orthorhombic Ti<sub>2</sub>S (titanium sulfide) (space group Pnma)
functional: DFT (r2SCAN)
density of states at the Fermi energy: 0.63 per eV per atom